Calculated properties

With optB88-vdW, we obtain for SnFI (Pnma) a theoretical VBM–CBM gap of 2.21 eV.
With PBEsol+D3(BJ), we obtain for zinc silicon nitride (R3m) an electron band mass of 0.24 m_e.
Calculations on GeSn2S3Se3 (R3) with MACE-MPA-0 (machine-learned potential) (remark: doubtful: it includes the strain energy of another functional's geometry) yield a ΔHf of -0.27 eV per atom.
With DFT-r2SCAN, we obtain for K6ZnCdH10 (I-42m) (ε_biax = -1% in the (001) plane) an atomic volume of 17.7 A^3/atom.
Calculations on nitronium nitrate (N2O5) (P63/mmc) with DD-RSH-CAM yield a theoretical smallest direct gap of 6.150 eV.
With PET-OMAD-S (machine-learned potential), we obtain for ZrNb2AlC2 (P63/mmc) a ΔHf of -0.71 eV per atom.
Calculations on C12H4F4Cl2Se2 (P-1) with r2SCAN+D3(BJ) yield a ΔHf of -0.31 eV per atom.
With MACE-MPA-0+D3(BJ) (machine-learned potential), we obtain for GeHBr3 (P63) a lowest optical-branch frequency at the BZ center (negative for an imaginary mode) of 28.91 cm-1.
With DFT-PBEsol, we obtain for Cu4Ga (I4/m) a ΔHf of -0.10 eV per atom.
With vdW-DF, we obtain for Ti2CrIr2CuGa2 (P-4m2) (+1.5% uniaxial strain along [100]) an average DOS within approximately ±0.2 eV of the Fermi level of 0.511 states/eV per atom, a spin polarization P close to the Fermi level of -39.43 % and a largest on-site spin moment of 1.503 μB.
With HSE06@PBE, we obtain for potassium hydride (Fm-3m) a theoretical VBM–CBM gap of 4.50 eV.
Calculations on NbTa8 (I4/mmm) (on the lattice of NbW8) with DFT-r2SCAN yield an average DOS within approximately ±0.2 eV of the Fermi level of 1.147 states/eV per atom.